Task: estimate the r²SCAN result for Fe$_{i}^{0}$ in ilmenite TiFeO$_3$ (R-3) (40-atom cell, from the pure elements) (remark: doubtful: it includes the strain energy of another functional's geometry).
Answer: defect formation energy 2.96 eV

Task: estimate the DFT-LDA result for Ga$_{Hg}$ (site 1 of 2) in ordered Mg$_{0.2}$Hg$_{0.8}$Te (F222) (1 in 12).
Answer: theoretical gap between filled and empty levels 0.000 eV

Task: estimate the PBE+U result for In$_{Zn}$ in KZnP (P6$_3$/mmc) (under -1% of biaxial strain in the (0001) plane, 1 in 8) (remark: doubtful: the moment doesn't fit the electron count, so bands are partly filled on this k-mesh).
Answer: net spin moment of the cell 0.693 μB and largest spin moment on one atom 0.103 μB

Task: estimate the GGA-PBEsol result for ferroelectric lithium niobate(11-20) (10.1 Å film).
Answer: electron affinity 3.84 eV
As measured, LiNbO3 (R3c) has an electron affinity of 1.5 eV.

Q: What does r²SCAN give for hcp Mg (P63/mmc)?
A: The density of states within about 0.4 eV of the Fermi level is 0.364 states/eV per atom.

Q: What does GGA-PBEsol give for ordered Ge$_{0.8}$Si$_{0.2}$ (Imm2)?
A: The volume is 22.2 Å³ per atom.

Q: What does HSE give for a sheet of GeBi2S2Te2 (R3m) (1 layer) (remark: doubtful: the step to a band edge, which was taken from another method's bands, may not hold here)?
A: The electron affinity is 5.10 eV.

Q: What does DFT-LDA give for B$_{C}$ (site 3 of 5) in ordered Sn$_{0.2}$Si$_{0.8}$C (R3m) (1 in 20) (remark: doubtful)?
A: The substitution energy is 0.83 eV.

Q: What does GGA-PBEsol give for a thin film exposing the (110) face of IrCuAl$_2$ (about 8 Å thick, with Ti for the outermost Al)?
A: The mean distance to the nearest neighbour is 2.528 Å, the height between the outermost atoms is 6.688 Å and the distance from a replaced site to the nearest atom of the rest of the film is 2.552 Å.

Task: estimate the HSE06@PBE result for BiSbSe$_3$(100) (Pnma) (11.6 Å film) (remark: doubtful: the k-points may have missed a band edge, or a crossing of bands).
Answer: theoretical band gap 1.46 eV

Q: What does GGA-PBEsol give for the (010) surface of Al2GaP2As (Imm2) (5.9 Å film)?
A: The theoretical smallest direct gap is 0.713 eV.

Task: estimate the GGA-PBEsol result for NiTi(010) (P2$_1$/m) (7.9 Å film).
Answer: work function 4.33 eV

Task: estimate the GGA-PBE result for a two-dimensional (2D) nanosheet of BiSbS$_3$.
Answer: electron affinity 5.21 eV

Q: What does GGA-PBEsol give for I$_{Te}$ in a sheet of HfSeTe (8.33% I)?
A: The theoretical gap between filled and empty levels is 0.000 eV.

Task: estimate the GGA-PBE result for ordered Ge$_{0.75}$Si$_{0.25}$(11-20) (P3m1) (8.0 Å film, hydrogen-capped).
Answer: surface energy relative to the bulk and H2 molecules 0.286 J/m²

Task: estimate the rVV10 result for SnBiSbS4 (R3m).
Answer: lattice constant a 4.065 Å, lattice constant c 38.00 Å, density 5.293 g/cm³, mean distance to the nearest neighbour 2.817 Å and mean spacing of the layers 12.67 Å

Task: estimate the HSE06+D3(BJ) result for a two-dimensional (2D) nanosheet of tin monoxide (SnO).
Answer: ionization potential 6.09 eV

Task: estimate the SevenNet-l3i5 (machine-learned potential) result for Ba3SrSn4O12 (Pmm2).
Answer: volume 14.5 Å³ per atom

Task: estimate the HSE06@PBE result for a two-dimensional (2D) nanosheet of arsenic triselenide (As$_2$Se$_3$) (C2/m) (2 layers).
Answer: ionization potential 5.44 eV

Task: estimate the GGA-PBE result for a thin film exposing the (110) face of YPbPS (about 12 Å thick (on the ordered crystal's own axes), with Sc for the outermost Y).
Answer: work function 3.72 eV

Task: estimate the GGA-PBEsol result for the (110) surface plane of indium (In) (Im-3m) (10.5 Å film).
Answer: surface energy 0.40 J/m²
In experiments on In (I4/mmm), the mean surface energy is 0.674 J/m² (high temperature, near melting point).

Task: estimate the r²SCAN result for a thin film exposing the (010) face of TiRuO$_4$ (about 13 Å thick ({110} on the underlying tetragonal axes), with Se for the outermost O).
Answer: density of states within about 0.2 eV of the Fermi level 0.383 states/eV per atom, spin polarisation near the Fermi level -89.67 % and largest spin moment on one atom 1.090 μB

Q: What does r2SCAN+rVV10 give for hcp iridium (P6$_3$/mmc)?
A: The density of states within about 0.2 eV of the Fermi level is 1.186 states/eV per atom and the mean Fermi velocity is 5.279 10⁵ m/s.

Task: estimate the GGA-PBEsol result for TaGe$_2$Sb (R3m).
Answer: volume 20.2 Å³ per atom